Formula  Symmetry  System  Functional  Remark  Result
monoclinic ZrO2  P21/c  Pd on Zr's site, charge +2, spin 1, about C1 symmetry, nucleus: O with 3 Zr at 2.03 to 2.22 Å, 2.72 Å from the atom with the most spin  HSE06  a lower, rearranged state exists  ¹⁷O isotropic hyperfine coupling constant -5.43 MHz; A$_{dip}$(¹⁷O) (A∥ = A$_{iso}$ + 2A_dip) -4.80 MHz; ¹⁷O C$_Q$ -1.39 MHz; η$_{EFG}$ 0.77; spin density integrated over the atom's Voronoi cell 0.058 electrons; s-orbital spin population in the atom's PAW sphere 0.002 electrons
pre-reaction complex of the gas-phase ligand exchange WBr5 + SiH2I2 → WBr4I + SiH2BrI  -  multiplicity = 2  ωB97X-D3(BJ)  -  tungsten–bromine distance for the bond that the reaction cleaves 2.46 angstrom; Mayer bond order of the W–Br bond broken in the reaction 1.02; silicon–iodine distance for the bond that the reaction cleaves 2.45 angstrom; Mayer bond order of the Si–I bond broken in the reaction 1.01; W-I bond distance (bond that forms during the reaction) 2.95 angstrom; Mayer bond index of the W-I bond that the reaction creates 0.50
V atom dissolved interstitially in amorphous Mo$_2$C  -  relaxed from the largest voids, site-averaged  r²SCAN  this method missed its lab check; a learned potential made the glass; single hops understate the barrier to diffusion  minimum single-hop barrier 2.07 eV; E$_{sol}$ at the TS of the minimum-barrier hop (vs. bulk V) 2.12 eV
amorphous ternary oxide containing indium and zinc in a mole ratio of 1 to 3  -  Zn atom (bonded to 4 O; to 5 O without the defect; 2.65 Å from the defect) at an O vacancy with one H 3.9 Å away (charge -1; as H on metal; the missing O was bonded to 1 In and 3 Zn; the metals nearest to the vacant site are Zn at 1.5 Å, Zn at 1.7 Å, Zn at 1.8 Å, Zn at 2.6 Å and Zn at 2.9 Å)  r²SCAN  such values missed their lab check; a learned potential made the glass; metals trap two of the electrons, and in HSE06 such forms are almost never as stable as charge +1  zinc-67 quadrupolar coupling C_Q 19.5 MHz; quadrupolar asymmetry 0.82
amorphous ternary oxide containing gallium and zinc in a mole ratio of 5 to 1  -  Ga atom (bonded to 4 O; 2.54 Å from the defect) at two interstitial H from a split H2 (charge 0; as one H on metal and a hydroxyl; the metals nearest to either H are Ga at 1.6 Å, Ga at 2.4 Å, Ga at 2.5 Å, Zn at 2.8 Å and Ga at 3.0 Å)  r²SCAN  not checked against measurements; a learned potential made the glass; with the core hole its sign may differ  Ga 1s XPS binding energy shift (initial-state approximation) referenced to the mean of all Ga sites in the defect-free film 0.03 eV; Ga 1s binding energy shift in the initial-state approximation, relative to the same atom without the defect 0.63 eV
Mg at the Mo(110)/Si-terminated 3C-SiC(111) coincidence interface  -  one solute per 0.84 nm² of interface, lattice-matched at 6:5 surface cells with a 19.5° twist, mismatch strain of 2.3% and 0.2% taken up by SiC  RPBE  the same calculation in r2SCAN missed its lab check; an idealized interface, with no sites tried inside the SiC  Rice-Wang strengthening energy per solute atom (positive = strengthening, negative = embrittling), solute remaining on the Mo surface -0.86 eV
the reaction SiHOC(CH3)(CHC(CH3)(O))* → SiOC(CH3)(CHC(CH3)(O))* + H* on Co/Si-terminated CoSi2(110)  -  -  RPBE//rev-vdW-DF2  -  activation barrier relative to the adsorbed reactant 0.53 eV
zinc-blende gallium phosphide  #216  Ga-site Re, total spin moment of 0 μB in the 0 charge state and 1 μB in the -1 charge state  HISS  such values missed their lab check  vertical emission energy for radiative electron capture at charge state 0 0.33 eV; vertical defect-to-conduction-band transition energy, initial charge -1 0.69 eV; E$_{em}$ for hole capture at q = -1 (vertical, if radiative) 1.85 eV; Franck-Condon photoionization energy for hole release from charge 0 2.21 eV
amorphous In-Zn oxide (In:Zn = 5:1)  -  In atom (bonded to 5 O; to 6 O without the defect; 3.04 Å from the defect) at interstitial H (charge +1; as a hydroxyl; nearest metals Zn at 2.4 Å, In at 2.6 Å, In at 2.7 Å, In at 2.8 Å and Zn at 2.8 Å)  HSE06 on r2SCAN geometries  such values missed their lab check, which had only other elements; a learned potential made the glass  ¹¹⁵In quadrupole coupling C_Q (eQV_zz/h) 259 MHz
cubic boron arsenide  -  complex formed by As-site C and B-site Si, charge 0, atom: C with 3 B at 1.72 Å and 1 Si at 1.89 Å, part of the defect  HSE06 ΔSCF on r2SCAN geometries  such values missed their lab check; one k-point can split like atoms by about 0.3 eV  ΔE$_B$(C 1s) relative to C_As (q = -1) 0.66 eV
low-cristobalite SiO$_2$ (101) facet terminated by single silanols at 4.9/nm²  -  In atom (in C6H18ClInSbSi2; bonded to Cl and Sb, and to 2 O of the surface) of the adsorbed product of the step O-InCl2* + Sb(SiMe3)3 → O-InCl(Sb(SiMe3)2)* + SiMe3Cl (earlier: InCl3 monomer binds at O-H and loses Cl as HCl), surface concentration Γ = 0.61 nm⁻²  r2SCAN on r2SCAN+rVV10 geometries  the product may have lower forms; less sure, as electrons probably drifted into a level that the hole pulls down  Q$_{Bader}$ of In (final state, incl. core-hole charge) 1.58 e; ΔN$_{Bader}$ of the adsorbate (core-hole state minus ground state, overestimates charge transfer) 0.17
gas-phase abstraction Ir(CH3NC(CH3)NCH3)(CO)$_2$ + OH → Ir(CH$_3$NC(CH$_2$)NCH$_3$)(CO)$_2$ + H$_2$O  -  Me-amd: N,N'-dimethylacetamidinate  ωB97X-D3(BJ)  -  activation entropy ΔS‡ at 298 K and 1 bar for the doublet pathway from isolated reactants -186.5 J/(mol K); zero-point energy correction to the activation enthalpy from separated reactants (doublet pathway) 3.5 kJ/mol